| Compound | Case | Functional | Remark | Stable charge across the gap of amorphous InGaZnO4 [e] |
|---|---|---|---|---|
| Al on Ga's site with added H near the interface of amorphous Al2O3 on amorphous InGaZnO4 | 2.6 Å into the amorphous InGaZnO4 from interface 2 | HISS | one site in one model; shallow levels aren't counted | 1 |
| Sn replacing Ga near the interface of an amorphous HfO2 layer on amorphous InGaZnO4 | 2.4 Å into the amorphous InGaZnO4 from interface 2 | DFT-HSE06 | one site in one model; shallow levels aren't counted | 1 |
| Mg_Ga with added H near the a-SiO2/a-InGaZnO4 interface | 2.7 Å into the amorphous InGaZnO4 from interface 1 | TASK | one site in one model; shallow levels aren't counted | 0.00 |